According to BEEF-vdW, a Cd_Al center (site 2 of 4) in Al4In3ScN8 (P3m1, #156) (8.33% Cd) (remark: doubtful) has a total spin magnetic moment of the cell of 0.499 μB and a largest on-site spin moment of 0.069 μB.